r2SCAN+rVV10 gives a surface Ga atom (bonded to 4 O; 0.7 Å below the adsorbate-free surface's top heavy atom) beside reacted H2S (split into SH (on Ga) and H (on O)) on bare β-Ga2O3(010) (coverage 0.73 per nm²) (remark: the surface is metastable, as it has a lower form; other products may be lower) a d_min(Ga–O) of 1.80 Å and a maximum Ga–O bond length of 2.12 Å.